wurtzite zinc(II) oxide, Mn$_{\mathrm{Zn}}$, charge +2, spin 3/2, about Cs symmetry, nucleus: Zn with 4 O at 1.93 to 2.13 Å, 3.32 Å from the atom with the most spin, mean of 2 alike by DD-PBE0 on HSE06 geometries => quadrupole coupling constant of ⁶⁷Zn 25.6 MHz, spin density integrated over the atom's Voronoi cell 0.004 electrons